Ga₄AlN₄As [R3m, No. 160] was studied in GGA-PBEsol, where its ΔEf equals -0.4 eV per atom.
Within r²SCAN, HfV₅W₂ [I4/mmm, No. 139] is found to have a theoretical density of 11.20 g cm⁻³, an avg. NN distance rNN of 2.681 angstrom, an a-axis lattice constant of 6.205 angstrom, a lattice parameter c of 6.166 angstrom and an avg. NN distance at the Hf site (8 neighbors) of 2.681 angstrom.
ZrMo₂C [Cmmm, No. 65] was studied in r²SCAN, where its volume equals 15 Å³ per atom.
Within PET-OMAD-S (machine-learned potential), MgAu₆In [P6̄m2, No. 187] is found to have a volume of 17 Å³ per atom.
InAlP2 [P3m1] (at 2 GPa) was studied in r²SCAN, where its ΔV/V equals -2.389 %.
Within r²SCAN+rVV10+SOC, Mg2LuZn4 [I4/mmm] is found to have a volume of 17 Å³ per atom.
ZnCdSb₄ [Pc, No. 7] was studied in r²SCAN, where its directionally averaged hole effective mass (harmonic mean) equals 0.370 m_0, its highest Γ-point phonon frequency of the simulation cell equals 197.2 cm-1 and its ΔE_mix vs. Pna21 ZnSb₂ and Pna21 CdSb₂ equals 7.025 meV per atom.
Within GGA-PBEsol, HfAgZn [P-6m2] is found to have a theoretical density of 11.47 g cm⁻³, an avg. NN distance rNN of 2.699 angstrom, an a-axis lattice constant of 4.526 angstrom, a lattice parameter c of 2.871 angstrom and an avg. NN distance at the Ag site (3 neighbors) of 2.613 angstrom.